Simulation summary

| formula | symmetry | system | method | remark | E_f [eV] |
|---|---|---|---|---|---|
| In₈PAs₃Sb₄ | Pm | neutral indium vacancy (V_In) (site 5 of 8), 32-atom simulation cell, with respect to the elemental phases | HSE | doubtful: it includes the strain energy of another functional's geometry | 3.02 |